Calculated properties

According to RPBE, Mg_1 on clean NiAl(110) (remark: the same calculation in r2SCAN+rVV10 missed its lab check on metal adatoms) has an adsorption energy from the free atom (negative if bound) of -1.354 eV.
At the HSE06+D3(BJ)//r²SCAN+rVV10 level, a single Si adatom on monolayer MoTe2 (remark: not checked against measurements; functionals disagree on its spin) shows an adsorption energy from the free atom (negative if bound) of -1.599 eV.
According to r²SCAN+rVV10, an adsorbed Ag monomer on compressively strained Au(111) (1.5%, biaxial) (remark: this method missed its lab check on metal adatoms) has an adsorption energy from the free atom (negative if bound) of -2.457 eV.
At the PBEsol level, a single Cl adatom on 1L-MoSe₂ (remark: not checked against measurements) shows an adsorption energy from the free atom (negative if bound) of -1.200 eV.
According to PBEsol, one Ti atom adsorbed on the Rh(111) slab with an applied equibiaxial tensile strain of 3% (remark: the same calculation in r2SCAN+rVV10 missed its lab check on metal adatoms) has an adsorption energy from the free atom (negative if bound) of -7.293 eV.
At the r²SCAN+rVV10 level, the W monomer on Al(111) with a quarter of the first-layer atoms replaced by Zr (remark: this method missed its lab check on metal adatoms; the adatom is only metastable, as it can enter the surface; the adatom is metastable, as it's lower once it enters or rearranges the surface; functionals disagree on its spin; the added element's arrangement is assumed) shows an adsorption energy from the free atom (negative if bound) of -3.380 eV.
At the RPBE level, a single Ti adatom on Cu(100) under 1.5% of biaxial compression (remark: the same calculation in r2SCAN+rVV10 missed its lab check on metal adatoms) shows an adsorption energy from the free atom (negative if bound) of -3.073 eV.
According to rev-vdW-DF2, Ag_1 on clean RuAl(110) (remark: the same calculation in r2SCAN+rVV10 missed its lab check on metal adatoms) has an adsorption energy from the free atom (negative if bound) of -2.557 eV.